{"formula": "W substituting for Al at the (112)[1-10] symmetric tilt grain boundary in θ-CuAl2", "case": "one solute atom per 0.83 nm²", "xc": "GGA-PBEsol", "remark": "not checked against measurements", "impurity segregation energy at the most favourable site with respect to a substitutional lattice site in bulk CuAl2 (negative = exothermic) [eV]": -0.65}
{"formula": "Cl substituting for Al at the coincidence interface of Al-terminated θ-CuAl2(001) with two sheets of graphene", "case": "one solute per 1.08 nm² of interface, 3:20 surface-cell match, rotation angle 15°, graphene under 3.5% and -0.4% in-plane strain", "xc": "r2SCAN+rVV10", "remark": "not checked against measurements; an idealized interface, with no sites tried inside the graphene; the solute relaxes over 1 Å off that site", "impurity segregation energy at the most favourable site with respect to a substitutional lattice site in bulk CuAl2 (negative = exothermic) [eV]": -2.19}
{"formula": "Cl substituting for Al at the coincidence interface of Al-terminated θ-CuAl2(001) with TiN(001)", "case": "Al replaced by a solute atom 1.4 Å from the interface, coverage one solute per 0.72 nm², 1 and 4 surface cells matched, relative rotation 0°, TiN strained 0.3% and 0.3%", "xc": "r²SCAN", "remark": "not checked against measurements; an idealized interface, with no sites tried inside the TiN; the solute relaxes over 1 Å off that site", "E_seg relative to a substitutional site in bulk CuAl2 (negative if bound) [eV]": -0.73}
{"formula": "S substituting for Al at the metastable form of the coincidence interface of Al-terminated θ-CuAl2(001) with Ta-terminated WC-type TaN(0001)", "case": "1 solute per 1.08 nm², 3:15 surface unit cell match, twist angle 15°, TaN strain 0.1% and -3.7%", "xc": "GGA-PBEsol", "remark": "not checked against measurements; an idealized interface, with no sites tried inside the TaN; the clean interface may be only metastable", "impurity segregation energy at the most favourable site with respect to a substitutional lattice site in bulk CuAl2 (negative = exothermic) [eV]": -1.05}
{"formula": "Cl substituting for Cu at the coincidence interface of Al-terminated θ-CuAl2(001) with Ti(0001)", "case": "substituting on the most open Cu site, one solute atom per 1.08 nm², matched at 3:15 surface cells, rotated by 15°, Ti strained by 0.1% and -3.6%", "xc": "r²SCAN", "remark": "not checked against measurements; an idealized interface, with no sites tried inside the Ti; the partner has distorted; the host has moments that may be an artifact; the interface was relaxed in a higher electronic state; the solute relaxes over 1 Å off that site", "E_seg relative to a substitutional site in bulk CuAl2 (negative if bound) [eV]": -1.97}
{"formula": "Si substituting for Al at the coincidence interface of Al-terminated θ-CuAl2(001) with O-terminated α-quartz SiO2(0001)", "case": "Al replaced by a solute atom 1.6 Å from the interface, coverage one solute per 1.08 nm², 3 and 5 surface cells matched, relative rotation 15°, SiO2 strained 3.5% and -0.4%", "xc": "r²SCAN", "remark": "not checked against measurements; an idealized interface, with no sites tried inside the SiO2; the partner has distorted", "E_seg relative to a substitutional site in bulk CuAl2 (negative if bound) [eV]": -0.33}